Ge(110), with one H on each top Ge atom, etch step (*Ge)(*GeH)2GeH + HBr(g) → (*GeH)2GeHBr + *GeH (HBr breaking the Ge-Ge back bond), 1.36 nm² cell by HSE06-D3(BJ)//r2SCAN+rVV10 (remark: its k-points omit Γ, so the gap may be too wide) -> calculated energy gap Eg of the thin slab with its surface states prior to the reaction 2.47 eV, E_HOMO (slab, before reaction, vs. vacuum) -5.15 eV, energy of the lowest unoccupied state of the initial slab, referenced to vacuum -2.68 eV, calculated Eg of the thin slab at the TS, surface states included 1.69 eV, calculated post-reaction thin-slab bandgap (products adsorbed, surface states included) 2.48 eV
SiCl2I2* on Si-terminated HfSi(210) (cell axes b < c < a) by rev-vdW-DF2 (remark: this method missed its lab check; a pose with a barely broken bond is lower; some starts fell apart, so it may be short-lived) -> chemisorption or physisorption energy (negative if bound) -2.32 eV, E_form using HCl, SiH4, HI and H2 gases as references -5.18 eV
aqueous cleavage of the Ge-Ge bond of GeH-Ge at a corner of a ten-atom cage cut from germanium and capped with H, as on a (111) face (a cluster model of germanium) by F⁻, microsolvated by 3 extra waters, 1 mol/L etchant, direct reaction without forming an adduct, not the most favorable path found by ωB97M-V/SMD//B3LYP-D4 (remark: this method missed its lab check; rough, as a constrained structure stands in for a saddle; ωB97M-V's barriers for Ge and SiGe are far above those from measured etch rates) -> Gibbs energy of activation at 25 °C taken as the largest increase from the reactants or any preceding minimum 164.5 kJ mol⁻¹
SiH2I on Ni/Si-terminated NiSi(111) with preadsorbed acac (1.9 nm⁻²), 1.54 nm² cell, acac: acetylacetonate by rev-vdW-DF2 (remark: this method missed its lab check on clean surfaces; the clean surface's cell may differ in width) -> ΔE_ads relative to the clean surface (positive = weaker adsorption) 0.22 eV
gas-phase protolysis Ti(CH3)2Cp2 + N2H4 → Ti(NH2NH)(CH3)Cp2 + CH4 by ωB97M-V//ωB97X-D3(BJ) (remark: this method missed its lab check on transition metals' reaction enthalpies) -> ΔHr(T = 298 K) -101.5 kJ mol⁻¹, Gibbs free energy of reaction at 100 °C and 1 bar -91.1 kJ mol⁻¹, Gibbs free energy of reaction at 200 °C and 1 bar -88.3 kJ mol⁻¹, Gibbs free energy of reaction at 300 °C and 1 bar -85.4 kJ mol⁻¹, Gibbs free energy of reaction at 400 °C and 1 bar -82.5 kJ mol⁻¹
alpha-quartz O2Si, pair made of sulfur substituting for oxygen and magnesium substituting for silicon (S_O–Mg_Si), most stable geometry for each charge state by DFT-HSE06 (remark: the supercell may bias an open shell's anisotropy; not checked against measurements) -> CTL (-1/-2) referenced to the valence band edge, cell volume changed hydrostatically by -1.5% 4.356 eV, CTL (-1/-2) referenced to the valence band edge, cell volume changed hydrostatically by +1.5% 4.294 eV, CTL (-1/-2) referenced to the valence band edge, -2% in-plane biaxial strain on (001) 4.385 eV, CTL (-1/-2) referenced to the valence band edge, +2% in-plane biaxial strain on (001) 4.238 eV, defect level E(-1/-2) − Ev in the most stable orientation, uniaxially stressed along [100] to -1% strain 4.356 eV, defect level E(-1/-2) − Ev in the most stable orientation, uniaxially stressed along [100] to +1% strain 4.297 eV
4H-CSi [P63mc], iron substituting for carbon (Fe_C), 4H, C(k) site, charge +1, 1 unpaired electron, Fe off-centre, akin to an interstitial–vacancy pair by DFT-r2SCAN -> d(Fe–C) for the 2nd closest C neighboring Fe or its starting site 2.23 Å, Fe–C bond-stretching force constant k (2nd closest C among the neighbours of Fe and of its original site) 3.1 eV/Å², d(Fe–C) for the 3rd closest C neighboring Fe or its starting site 2.34 Å, radial force constant for the 3rd shortest Fe–C contact (counting C atoms neighbouring Fe or its unrelaxed site) 1.5 eV/Å², 4th shortest Fe···Si contact distance among Si atoms adjacent to Fe or to its initial position 2.81 Å, longitudinal spring constant between iron and its 4th nearest silicon atom among the neighbors of its relaxed and initial positions -2.0 eV/Å²
clean (0001) surface of AlN with aluminum adatoms in a 2×2 pattern, neutral P atom on N's site, 1.00 nm² supercell by r2SCAN+rVV10 -> change in the cell's outward dipole (with P in the second atomic layer, from the slab with P in the sixth atomic layer) 0.09 e Å